At the RPBE ΔSCF on r2SCAN+rVV10 geometries level, a surface Ru atom (bonded to 9 Ru, and to 2 C of the adsorbate; 0.1 Å above the adsorbate-free surface's top heavy atom; one of 2 alike) beside intact adsorbed RuCp2 on adsorbate-free Ru (0001) facet (coverage 0.99 × 10¹⁴ cm⁻²) (remark: its lab check passed, but had no case like this; partly dissociated, with a bond stretched by over 18%) shows a core-level Ru 3d5/2 binding energy (from the Fermi level, calibrated to one measured line) of 279.74 eV and a core-level Ru 3d5/2 binding-energy shift (relative to the substrate's own line) of -0.25 eV.